Computed values

1. cementite-type Cr3C, (001) face, 4.5 Å film: GGA-PBEsol density of states within about 0.2 eV of the Fermi level 0.845 states/eV per atom